crystal, symmetry, method, Poisson's ratio ν_H in the Hill approximation, polycrystalline P-wave velocity [km s⁻¹], polycrystalline shear wave velocity [km s⁻¹], Debye temperature from elastic constants [K]
ScHfIn4, #216, PBEsol, 0.282, 4.020, 2.214, 262.2